DFT results

Calculations on the band of the Si-O stretch of OH bonded to Si (mixed with the bend of OH bonded to Si; motion of the slab's own bonds; 5 modes per cell) at the reacting site before the step O-H* + HfCl4 → O-HfCl3* + HCl on (101) surface of α-cristobalite SiO₂ with 4.9 Q³ silanols/nm² (cell covering 1.6 square nanometres) with rev-vdW-DF2 yield an average length of the bonds undergoing the stretching vibration of 1.645 Å.
With r2SCAN+rVV10, we obtain for the band of the Si-Si stretch of SiH2 bonded to two Si (mixed with the motion of the slab's own bonds; the higher in wavenumber of 2 such; one mode per cell) at the reacting site before the step SiH2* → Si* + H2(g) (bridging the two atoms of one dimer (Si and Si)) on otherwise adsorbate-free Si(001)(2×1) (cell covering 2.4 square nanometres) an average length of the bonds undergoing the stretching vibration of 2.321 Å, a k∥ (Cartesian, interatomic, along the bond) of 8.8 eV/Å² and a relative weight of the specified vibration in the band of 69 %.